LDA gives the neutral point defect V(S) (site 2 of 4) in a sheet of ordered Hf0.8Zr0.2S1.6Te0.4 (supercell size: 30 atoms) a valence band maximum below the vacuum level of 5.17 eV.

r2SCAN predicts that the neutral point defect Al(P) (site 3 of 3) in Ga6AlP3As4 (Imm2) (supercell size: 28 atoms) (remark: doubtful) has a net spin magnetic moment per cell of 0.469 Bohr magnetons and a largest single-site spin moment (m_max) of 0.081 Bohr magnetons.

r2SCAN predicts that the (0001) surface of InSn3 (P63/mmc) (5.5 Å film) has a computed energy band gap of 0.00 eV.

r2SCAN predicts that the neutral point defect V(La) in CaLa2Zn (P4/mmm) (supercell size: 32 atoms) has an average outward displacement of the defect's nearest neighbors of -0.052 Å and a greatest distance moved by any host atom of 0.231 Å.

r2SCAN+rVV10 predicts that a (100) slab of orthorhombic perovskite YInO3 (film thickness 8.7 Å) has a CBM depth below vacuum of 3.75 eV.

HSE06 gives Sn6B3O9BrCl2 (R3) an effective mass of electrons of 0.91 m_e.

MACE-MPA-0 (machine-learned potential) predicts that the point defect S(O) in Rb2PdN2O4Cl2 (Cmce) (substituted fraction x = 1/16) (remark: doubtful: it relaxed to a cell whose proportions differ from the given one's by over 8%) has a ΔE_sub of 2.40 eV.

r2SCAN gives a (11-20) slab of PdGaO2 (R-3m) (film thickness 5.9 Å) a computed energy band gap of 0.28 eV.

r2SCAN+SOC predicts that the point defect S(Se) in Y6Te3Se2 (C2/m) (substituted fraction x = 1/6) (remark: doubtful: it includes the strain energy of another functional's geometry) has a ΔE_sub of -0.46 eV.

vdW-DF-cx predicts that a (101) slab of Sr4Zn (I4/m) (film thickness 14.9 Å) (remark: doubtful: it includes the strain energy of another functional's geometry) has a γ_surf of 0.82 J/m2.

r2SCAN+D3(BJ) gives a (100) slab of Mg6AuGa (I4/mmm) (film thickness 12.3 Å) a γ_surf of 0.85 J/m2.

HISS predicts that the point defect Se(C) (next to 6 Cr) in TaCrGaC (P-3m1) (substituted fraction x = 1/8) has a DOS within ~0.4 eV of EF of 0.346 states/eV per atom.

SG4 gives a (11-20) slab of CsScGeBr6 (P312) (film thickness 14.0 Å) a CBM depth below vacuum of 3.49 eV.

HISS gives a (100) slab of CaCo2P2 (P4/nmm) (film thickness 15.4 Å) a work function φ of 3.83 eV.

PET-OMAD-S (machine-learned potential) gives a (001) slab of BaRh4Sn6 (I-42m) (film thickness 9.6 Å) a γ_surf of 0.93 J/m2.

HISS predicts that a slab cut parallel to the (001) plane of Sr2SbBr (thickness ≈ 10 Å, indexed as {100} in the underlying cubic cell, P substituted for the outermost Sb) has a valence band maximum below the vacuum level of 3.88 eV.

LDA gives the point defect Li(Fe) in NaFeH3 (P63/mmc) (substituted fraction x = 1/6) a DOS within ~0.4 eV of EF of 0.272 states/eV per atom, a spin polarization near EF of -87.72 %, a net spin magnetic moment per cell of 8.994 Bohr magnetons and a largest single-site spin moment (m_max) of 2.954 Bohr magnetons.

PBEsol predicts that Ni3CuSn3 (Cm) has a lowest zone-centre optic mode frequency (negative when imaginary) of 68.67 cm⁻¹.

r2SCAN predicts that Zr4NiCu (I422) has an a of 6.575 Å, a c-axis lattice parameter of 5.172 Å, a ρ_calc of 7.236 g/cm3, an average distance from each atom to its closest neighbor of 2.719 Å and a minimum interatomic distance of 2.586 Å.

PBEsol+DMFT gives a neutral H interstitial in SrCuTeO6 (P312) (27-atom cell) a maximum long-time d-shell magnetic moment in the paramagnetic phase of 0.928 Bohr magnetons and an instantaneous d-shell moment (maximum over sites) of 1.154 Bohr magnetons.

r2SCAN+rVV10 predicts that the point defect Cd(Ge) in Ge2As2Te5 (P-3m1) (substituted fraction x = 1/8) has an a of 4.117 Å, a c-axis lattice parameter of 16.79 Å, an average bond length at the dopant site (6 nearest neighbors) of 2.977 Å and a relative change in volume per atom of -0.360 %.

HSE06 predicts that the neutral point defect V(F) (site 3 of 3) in a sheet of MgSb2F8 (supercell size: 33 atoms) has a computed maximum bandgap in the neighbourhood of the Fermi energy of 2.482 eV, a computed HOMO-LUMO gap of 1.985 eV, a net spin magnetic moment per cell of 1 Bohr magnetons and a largest single-site spin moment (m_max) of 0.119 Bohr magnetons.

PBEsol gives the point defect In(Ti) in Ti2GaN MAX phase (doped with 2.78% indium) a DOS within ~0.4 eV of EF of 0.427 states/eV per atom.

r2SCAN+D3(BJ) predicts that TiMo2S3Se3 (Cm) has a ΔHf of -1.00 eV per atom.